Simulation summary

Crystal, System, Method, Remark, Transition level above valence band of amorphous Y2O3 (+1/-1) [eV], Transition level below conduction band of amorphous Y2O3 (+1/-1) [eV], Transition level above valence band of amorphous SiO2 (+1/-1) [eV], Transition level below conduction band of amorphous SiO2 (+1/-1) [eV]
near-interfacial H_i defect in an a-Y2O3/a-SiO2 stack, "3.8 Å into the amorphous Y2O3 from interface 1, bonded to 1 O at charge +2, bonded to 3 Y at charge -1", DFT-HSE06, one site in one model; its depth differs with its charge; this method missed its lab check, 3.18, 1.98, 4.74, 2.74